an O vacancy near the interface of amorphous Al2O3 on amorphous InGaZn4O7, 2.2 Å into the amorphous InGaZn4O7 from interface 1, at a site bonded to 4 Zn by TASK (remark: one site in one model; the glass itself may hold the carrier; a lower structure may be missing; the same calculation in HSE06 missed its lab check) -> (+2/0) charge transition level above the a-InGaZn₄O₇ VBM 0.90 eV
V_O + H near the interface of a-HfO₂ on a-InGaZn₄O₇, 0.9 Å deep in a-InGaZn₄O₇, measured from interface 2 by DFT-r2SCAN (remark: one site in one model; one charge is only metastable; the glass itself may hold the carrier; the passivant doesn't stay bonded at the defect; a nearby site is lower; a lower state of another sort isn't counted; includes a wider rearrangement of the stack; the same calculation in HSE06 missed its lab check) -> (+2/+1) charge transition level above the a-InGaZn₄O₇ VBM 1.84 eV